| Crystal | Space group | Case | Method | Remark | Result |
|---|---|---|---|---|---|
| O8Ti3Zr | No. 21 | +1.6% biaxial strain in the (010) plane | DFT (PBE) | - | lattice parameter along the a axis 5.531 angstrom; lattice parameter b 9.802 angstrom; unit cell dimension c 5.539 angstrom; density 4.013 g/cm³; average distance from each atom to its closest neighbor 1.976 angstrom; shortest O–neighbor distance in the first coordination shell 1.945 angstrom |
| As2Be2Ca | No. 164 | - | r2SCAN meta-GGA | - | theoretical energy gap 1.0 eV |
| LiAlO2 | P41212 | -0.8% biaxial strain in the (001) plane | DFT (PBEsol) | - | static relative permittivity 6 |
| TiNb | Pm-3m | - | MACE-MPA-0 (machine-learned potential) | - | energy difference ΔE with respect to the Pmmn phase -24.93 meV atom⁻¹ |
| CCr3N2 | No. 164 | - | PW91 | - | net magnetic moment μ 0.9 μB per atom |
| Au3Bi2Pd2Si3 | No. 10 | - | DFT (PBE) | - | theoretical energy gap 0.0 eV |
| Ga4AlSb5 | I-4 | - | DFT (PBEsol) | - | density 5.286 g/cm³; average distance from each atom to its closest neighbor 2.650 angstrom; lattice parameter along the a axis 9.686 angstrom; unit cell dimension c 6.126 angstrom; mean distance d_avg of the 4 nearest atoms from the Sb site 2.653 angstrom |
| MoReS4 | P-3m1 | - | rev-vdW-DF2 | doubtful: it includes the strain energy of another functional's geometry | formation energy from the elements -0.8 eV/atom |
| Li2Se2V | No. 115 | - | DFT (PBEsol) | - | net magnetic moment μ 0.6 μB per atom |
| thortveitite-type indium pyrosilicate | - | +2.25% biaxial strain in the (100) plane, other dimensions held | DFT (PBE) | - | electron effective mass m* 0.33 m0 |
| TiGe | Fm-3m | - | RPBE | - | atomic volume 18 A^3/atom |
| InGaSeTe | Cm | - | HSE06@PBE | - | theoretical energy gap 0.7 eV |
| SrIn2SbP | P63mc | +1.5% uniaxial strain along [0001], other dimensions held | PBE0@PBE | doubtful: the step to a band edge, which was taken from another method's bands, may not hold here | theoretical energy gap 0.5 eV |
| Co6TaTi | No. 123 | +3% uniaxial strain along [100], other dimensions held | EAM (force field) | - | energy relative to the unstrained structure 7.826 meV atom⁻¹; uniaxial stress (+ tensile, − compressive) 6.471 GPa |
| BPTe4 | No. 23 | - | PBE+D3(BJ) | - | density of states within about 0.2 eV of the Fermi energy 0.290 states/eV per atom |
| C2Na2Pd | No. 164 | -2% biaxial strain in the (0001) plane | DFT (PBE) | - | energy relative to the unstrained structure 4.172 meV atom⁻¹; average in-plane normal stress (+ tensile, − compressive) -1.419 GPa |